compound & space group & case & method & remark & result \\
\hline
ZnHf5 & P4/mmm & neutral Hf interstitial (Hf_i), 24-atom cell & DFT (r2SCAN) & - & density of states within about 0.4 eV of the Fermi level 1.036 states/eV per atom \\
Au2Y2Si3 & P2_1/m & neutral Si vacancy defect (Vac_Si) (3-fold site), 28-atom cell, from the pure elements & DFT (r2SCAN) & - & defect formation energy 1.14 eV \\
MoV6Ge & Pm-3 & - & PET-OMAD-S (machine-learned potential) & - & volume 13.4 Å³ per atom \\
Hf3CaN4 & P6_3/mmc & neutral Ca vacancy defect (Vac_Ca), 48-atom cell, from the pure elements & DFT (r2SCAN) & - & defect formation energy 1.83 eV \\
LaY3LuP5 & Cm & - & TM & - & density of states within about 0.4 eV of the Fermi level 0.120 states/eV per atom \\
Ac2SeSH2 & C2/m & - & hybrid DFT (HSE06) & - & volume 20.9 Å³ per atom \\
SbTeCl & - & free-standing 2D crystal & DFT (r2SCAN) & doubtful & ionization potential 5.70 eV \\
Cu4Ni3 & C2/m & (001) face, 15.6 Å film & r²SCAN+rVV10 & - & work function 4.45 eV \\